Compound & Space group & System & Method & Result \\
\hline
PdKRbBr4 & Pmmm & +2.25% shear strain between [001] and [100] & GGA-PBEsol & energy relative to the unstrained cell 0.357 meV/atom; shear stress 0.146 GPa \\
trirutile-type Bi2MgO6 & - & +1% biaxial strain in the (001) plane, other dimensions held & LDA & energy relative to the unstrained cell 2.163 meV/atom; mean in-plane stress, positive in tension 2.659 GPa \\
rock-salt CsF & Fm-3m & +1.6% uniaxial strain along [001], other dimensions held & LDA & energy relative to the unstrained cell 1.333 meV/atom; uniaxial stress, positive in tension 1.087 GPa \\
AlInO2 & I4mm & -2% uniaxial strain along [110] & GGA-PBEsol & energy relative to the unstrained cell 4.864 meV/atom; uniaxial stress, positive in tension -5.330 GPa \\